Simulation summary

Formula	Space group	Case	Functional	Remark	Result
4H-SiC	-	Mg–Sc complex (Mg_Si–Sc_Si), 4H polytype, charge -1, spin 1, on the hexagonal site of Si and the quasi-cubic site of Si, about C1 symmetry, nucleus: Mg with 4 C at 2.06 to 2.14 Å, part of the defect, 2.09 Å from the atom with the most spin	HSE06	the ground state is unsure; the isotropic part lacks core polarization	principal value of A(²⁵Mg) with the lowest magnitude 2.54 MHz; ²⁵Mg principal hyperfine coupling constant of intermediate magnitude 6.26 MHz; ²⁵Mg principal hyperfine coupling constant of largest magnitude 8.42 MHz
thermal atomic layer deposition of Ni on Ni(111) from NiCl2 and (CH3)3CNH2, with NiCl2 dosed first	-	doses: 10 Pa for 2 s then 100 Pa for 10 s, with 5 s purges	a mean-field microkinetic model on r2SCAN+rVV10//rev-vdW-DF2 (worse than guessing on published processes)	this model missed its lab check; growth may be false or begin too cold, as the functionals may put it too far downhill; no growth of Ni, with solid NiCl2 favoured	net growth per cycle (GPC) of Ni at 100 °C 0.00 atoms/nm²; net growth per cycle (GPC) of Ni at 200 °C 0.00 atoms/nm²; net growth per cycle (GPC) of Ni at 300 °C 0.00 atoms/nm²
otherwise bare AlN(10-10) surface	-	reaction NH3(g) + C2H5* → NH2* + C2H6(g) (exchange with a surface group; the molecule's H atom bonds to the surface group's C atom, and the rest of the molecule stays on the surface) at a surface Al atom, a neighbouring N bears H, 1.23 nm² cell	r2SCAN+rVV10	-	ZPE correction to the activation energy relative to the adsorbed state -0.12 eV; zero-point energy correction to the transition-state energy relative to the separated reactants 0.00 eV; ΔE_ZPE for reactant adsorption before reaction 0.12 eV; ZPE contribution to ΔE_rxn (separated products relative to separated reactants) 0.08 eV
Hf2Si2O5N2 in non-crystalline form	-	one H2O molecule, at one cell's lowest site, centred 2.22 Å from the nearest atom of the undisturbed glass, closest contact H to O 1.61 Å, at rest	r2SCAN+rVV10	a learned potential made the glass; bonds of the glass change; for the intact gas, which may also react with the glass	molecular Bader charge -0.02 e; longest intramolecular bond length 1.033 angstrom; Δr_max of the host atoms 0.62 angstrom; strain energy E_strain of the host glass 0.78 eV
α-cristobalite SiO2(101) surface with 4.9 single silanol groups/nm²	-	reaction O-Mg(C5H5)* + H2O2 → O-Mg(OOH)* + CpH (co-reactant's ligand exchange; following O-H* + MgCp2 → O-Mg(C5H5)* + CpH; the grafted Mg is bonded to one O and one OH of the surface), 1.63 nm² cell	transition-state theory on r2SCAN+rVV10	this method missed its lab check on barriers; a lower path may exist; the products lie above the transition state	log10(k_f/s⁻¹) at 100 °C starting from the adsorbed pre-reaction complex 8.6; log10(k_f/s⁻¹) at 200 °C starting from the adsorbed pre-reaction complex 9.5; log10(k_f/s⁻¹) at 300 °C starting from the adsorbed pre-reaction complex 10.0; log10(k_f/s⁻¹) at 400 °C starting from the adsorbed pre-reaction complex 10.5
gaseous Ge(NH2)(dmamp)⁺	-	doublet, cation of: amido(1-dimethylamino-2-methyl-2-propoxo)germanium	ωB97X-D3(BJ)	-	Hirshfeld partial charge on germanium 0.53 e; Hirshfeld group charge q(NH2) of the amido ligand 0.02 e; Hirshfeld charge on the 1-dimethylamino-2-methyl-2-propoxo ligand 0.45 e; unpaired spin population on germanium from Hirshfeld analysis 0.58; Hirshfeld ρ_spin(NH2) 0.19; Hirshfeld spin population on the 1-dimethylamino-2-methyl-2-propoxo ligand 0.24
(Mg, W) co-doped layered hexagonal AlN with 6.25% Mg and 2.08% W on the cation sites, layers held flat	-	stress-free, one quasi-random Al44Mg3WN48 cell	r2SCAN+rVV10	-	effective coordination number (ECN) of N 4.6; mean bond distance of N to its bonded neighbours 1.953 angstrom
N-vacancy–2H complex near the interface of an Al2O3 overlayer on GaN(0001)	-	0.9 Å into the GaN from interface 2, the N face, (000-1), of GaN against Al2O3	TASK	one site in one model; one charge is only metastable; the passivant doesn't stay bonded at the defect; the defect moves or rebonds away from this site; includes a wider rearrangement of the stack; an unsure charge correction; the same calculation in HSE06 missed its lab check	(+4/+3) charge transition level above the VBM of GaN -2.00 eV
wurtzite-type GaN with strontium substituted on 8.33% and tin on 8.33% of the cation sites	-	stress-free, one quasi-random Ga40Sr4Sn4N48 cell	r2SCAN	not checked against measurements	stiffened longitudinal acoustic velocity along c 7.24 km s⁻¹
SiIN(C(CH3)(NCH(CH3)2))(CH(CH3)2)* → SiN(C(CH3)(NCH(CH3)2))(CH(CH3)2)* + I* on Ni/Si-terminated NiSi(010) (axes b < a < c)	-	-	r2SCAN+rVV10//rev-vdW-DF2	the same calculation in rev-vdW-DF2 missed its lab check	barrier height from the adsorbed reactant to the transition state 0.13 eV
C-for-Si substitutional defect at the coincidence heterointerface between C54 TiSi2(001) and Ti-terminated TiN(111)	-	substituting for Si 0.2 Å from the interface plane, one solute atom per 1.38 nm², matched at 7:19 surface cells, rotated by 4.2°, TiN strained by -3.1% and -3.6%, with a the shortest axis and c the longest	r2SCAN	not checked against measurements; an idealized interface, with no sites tried inside the TiN; may not be fully relaxed; the host has moments that may be an artifact; the interface was relaxed in a higher electronic state	segregation energy from its most stable form, off the lattice sites beside an empty Si site, in bulk TiSi2 (negative if bound) -1.78 eV
ordered AlSb0.5As0.5	No. 115	Al-site Ag, an ordered alloy	r2SCAN+rVV10 with HSE06 band edges	a charge may not be stable; a further charge may be stable	lowest stable charge state q -2 e
S-site-doped 2H-MoS2 (P63/mmc) with an atomic ratio I/(S + I) of 1% (3.7×10²⁰ cm⁻³)	-	bulk layered crystal, periodic array of neutral dopants, at the undoped r2SCAN+rVV10 lattice, no spin-orbit coupling	r2SCAN on r2SCAN+rVV10 geometries	not checked against measurements; its carriers are neither clearly free nor bound	magnetic moment per impurity atom 0.89 μ_B; magnetic moment of the iodine atom 0.05 μ_B; magnetic moment on the atoms neighboring I 0.59 μ_B
amorphous In-Ga-O with In:Ga = 1:5	-	In atom (bonded to 5 O at 2.05 to 2.19 Å), defect-free, quenched sample 5	LAK on r2SCAN geometries	such values missed their lab check, which had only other elements; a learned potential made the glass	¹¹⁵In quadrupolar coupling constant C_Q 135 MHz
Ag(NO3)(H2O)3(aq) = Ag(NO3)(OH)⁻ + 2 H2O + H⁺	-	ligand, in any protonation state: nitrate	ωB97M-V/SMD//B3LYP-D4 with no outer waters and a literature proton hydration energy	this method missed its lab check; the method's mean absolute error on like measurements is 4.1 log units	pK_a at 25 °C 9.3; standard Gibbs free energy change for the reaction at 25 °C 53.1 kJ/mol
amorphous In-Zn-O with In:Zn = 1:3	-	Zn atom (bonded to 4 O; 2.85 Å from the defect) at an O vacancy with one H 2.2 Å away (charge -1; as H on metal; the missing O was bonded to 1 In and 3 Zn; the metals nearest to the vacant site are Zn at 1.6 Å, In at 1.9 Å, Zn at 2.1 Å, Zn at 2.2 Å and Zn at 3.2 Å)	r2SCAN	not checked against measurements; a learned potential made the glass; the structure isn't a minimum in HSE06; it may ionize in a larger cell; metals trap two of the electrons, and in HSE06 such forms are almost never as stable as charge +1; without the cell's charged background, about 0.2 eV higher per unit of positive charge; with the core hole its sign may differ	initial-state chemical shift of the Zn 1s binding energy from its mean in the defect-free film 0.18 eV; initial-state Zn 1s core-level binding energy shift relative to the same atom in the defect-free structure -0.07 eV